Calculated properties

r2SCAN predicts that L12 ScPd3 has an elastic modulus C44 of 88.85 GPa, a ν_VRH of 0.320, a polycrystalline longitudinal elastic wave velocity vl of 5.090 km s⁻¹, a transverse sound velocity vt of the polycrystalline aggregate of 2.621 km s⁻¹ and a Debye temperature derived from elastic moduli of 348.5 K.

rVV10 predicts that CdPbSe2 in P4mm (at 4 GPa) has an average DOS within approximately ±0.2 eV of the Fermi level of 0.220 states/eV per atom and a mean Fermi speed of 3.822 10⁵ m/s.